| compound | symmetry | system | theory | remark | result |
|---|---|---|---|---|---|
| Ru(0001)-p(2×2)-O (θ = 1/4, hcp sites) | - | surface Ru atom (bonded to 9 Ru, and to C of the adsorbate; 1.2 Å below the adsorbate-free surface's top heavy atom; one of 2 alike) beside intact adsorbed NiCp2, coverage 0.99 per nm² | r2SCAN+rVV10 | partly dissociated, with a bond stretched by over 18% | shortest Ru–Ru bond length 2.59 angstrom; Ru-Ru bond length (max) 2.72 angstrom; Ru–C(ads) bond length 2.24 angstrom |
| ZB gallium monoarsenide | - | complex formed by zinc substituting for gallium and an arsenic monovacancy (Zn_Ga–V_As), charge -1, spin 1/2, about Cs symmetry, nucleus: As with 4 Ga at 2.44 to 2.52 Å, 5.96 Å from the atom with the most spin, mean of 2 alike | r2SCAN on HSE06 geometries | this charge is never the stable one | ⁷⁵As nuclear quadrupole coupling constant 26.6 MHz; site spin magnetisation (Voronoi-cell integration) 0.027 electrons |
| amorphous Ga-Zn oxide (Ga:Zn = 1:1) | - | O atom (bonded to 2 Ga and 1 Zn; 2.98 Å from the defect) at an O vacancy (charge 0; the missing O was bonded to 1 Ga and 2 Zn; nearest metals Ga at 1.5 Å, Zn at 1.6 Å, Zn at 1.8 Å, Zn at 2.9 Å and Zn at 3.8 Å) | r²SCAN | such values missed their lab check; a learned potential made the glass | ¹⁷O quadrupole coupling C_Q (eQV_zz/h) 5.11 MHz; asymmetry η_Q of the quadrupole coupling tensor 0.77 |
| regular Al-O bond near the a-Al₂O₃/a-SiO₂ interface | - | 0.1 Å into the amorphous Al2O3 from interface 2, total charge 0, reaction: Al-O + H2 → Al-H + H-O | r²SCAN | one path at one site in one model; the bonds that change differ from those named; not checked against measurements | E_IS − E(site⁰) − E(H₂, gas) 0.50 eV; energy of the final state with respect to the neutral site plus free H₂ 1.37 eV |
| titanium carbosilicide | P6₃/mmc | sodium diffusing by the vacancy mechanism, on Si's site, paired with a vacancy of Si | RPBE on r2SCAN geometries | the same calculation in r2SCAN missed its lab check | activation energy of diffusion at a fixed vacancy concentration 0.87 eV |
| α-cristobalite SiO2(101) with 4.9 single silanols per nm² | - | reaction O-Cu(acac)* + HCOOH → O-Cu(O2CH)* + Hacac (co-reactant's ligand exchange; following O-H* + Cu(acac)2 → O-Cu(acac)* + Hacac; the grafted Cu is bonded to one O of the surface), 1.63 nm² cell | r2SCAN+rVV10 | not checked against measurements | adsorption energy before reaction (negative if bound) -1.11 eV; overall reaction energy, from separated reactants to separated products 1.00 eV; energy of reaction from isolated reactants to isolated products, at the best site identified 0.52 eV; E(adsorbed products) − E(separated reactants), before desorption -0.18 eV; energy of desorption of the gaseous product 1.18 eV |
| non-crystalline Ga-Zn oxide of metal composition Ga:Zn = 5:1 | - | Ga atom (bonded to 5 O; to 4 O without the defect; 2.53 Å from the defect) at interstitial H (charge -1; as a hydroxyl; nearest metals Ga at 2.5 Å, Zn at 2.6 Å, Ga at 2.7 Å, Zn at 2.8 Å and Ga at 3.0 Å) | r²SCAN | such values missed their lab check; a learned potential made the glass; metals trap two of the electrons | gallium-71 quadrupolar coupling C_Q 11.7 MHz; asymmetry η_Q of the quadrupole coupling tensor 0.51 |
| Si nitride Si-N bond cleavage by OH⁻ (Si(OH)₃-NHSiH₃ cluster, aqueous phase) | - | 1 further explicit water, etchant at 1 mol/L, associative path | r2SCAN-D4/SMD//B3LYP-D4 | this method missed its lab check; in ωB97M-V/SMD it lies below a neighboring minimum, so is no barrier from that side; with so few waters the separated reactants lie too high, so the etchant seems too reactive | ΔG‡ for Si-N cleavage with H transfer via TS3 measured from the separated reactants at 25 °C 8.5 kJ/mol |